{"compound": "fluorite-type CaF2", "space_group": "Fm-3m, #225", "system": "interstitial antimony (Sb_i) diffusion, charge state -1", "method": "DFT-r2SCAN", "remark": "The lowest form's or the saddle's largest moves, in the smaller cell and then in HSE06, add up to over 0.8 Å, so HSE06's value is less sure", "3D migration barrier [eV]": 0.36}
{"compound": "Ca2BiFeO6", "space_group": "C2/m", "system": "(111) surface, ending in O over O and O, from the bulk band edges", "method": "DFT-HSE06", "E_vac − E_CBM [eV]": 4.25}
{"compound": "Mn5Ir", "space_group": "Cmmm", "system": "(131) surface, ending in Mn5Ir over Mn5Ir", "method": "DFT-r2SCAN", "outward shift δz of outer Ir atoms with respect to mid-slab [Å]": -0.14}
{"compound": "cubic Rb2PtCl6", "space_group": "Fm-3m, #225", "system": "nickel dopant on a platinum site, Δμ at the growth limit of lowest defect ΔH_f", "method": "r²SCAN+rVV10 with HSE06 band edges", "remark": "further charges may be stable", "ΔE_f(q = 0) with the Fermi energy at the VBM [eV]": 1.75, "ΔE_f(q = -1) with the Fermi energy at the VBM [eV]": 3.93, "ΔE_f(q = -2) with the Fermi energy at the VBM [eV]": 7.02}
{"compound": "tetragonal Hf3Ni4Bi4", "space_group": "I-42m, #121", "system": "hydrogen at an interstitial site", "method": "DFT-HSE06", "(+/0) charge transition level above the VBM [eV]": 0.56, "(+/0) charge transition level below the CBM [eV]": 0.00}
{"compound": "MgZn7O8", "space_group": "P3m1", "system": "(21-30) surface, ending in ZnO (out of MgZnO2) over half a plane of Zn2O2, half a plane of Zn2O2, half a plane of Zn2O2 and MgZnO2, from the bulk band edges", "method": "DFT-r2SCAN", "E_vac − E_CBM [eV]": 4.68}
{"compound": "orthorhombic Nb2P5(100) surface", "space_group": "Pnma, #62", "system": "P-terminated, with P beneath", "method": "DFT-r2SCAN", "outward shift δz of outer P atoms with respect to mid-slab [Å]": -0.05}
{"compound": "hexagonal La3HfBi5(11-20) surface", "space_group": "P6_3/mcm, #193", "system": "Bi-terminated, with 2 La beneath", "method": "r²SCAN+rVV10", "outward shift δz of outer Bi atoms with respect to mid-slab [Å]": -0.07}
{"compound": "orthorhombic Sr2PbO4(010) surface", "space_group": "Pbam, #55", "system": "O-terminated, with Sr beneath, from the bulk band edges", "method": "DFT-HSE06", "E_vac − E_CBM [eV]": 2.47}
{"compound": "tetragonal CaLaMgZn(101) surface", "space_group": "P4mm, #99", "system": "Ca-terminated, with Zn beneath", "method": "DFT-r2SCAN", "work function [eV]": 2.87}
{"compound": "rhombohedral Sc2BiSe(10-14) surface", "space_group": "R-3m, #166", "system": "Sc-terminated, with BiSe beneath", "method": "DFT-r2SCAN", "average surface stress (f_xx + f_yy)/2 (positive in tension) [N/m]": 1.8}
{"compound": "V2FeGe", "space_group": "Ama2", "system": "(011) surface, ending in VFeGe over V", "method": "DFT-r2SCAN", "work function [eV]": 4.55}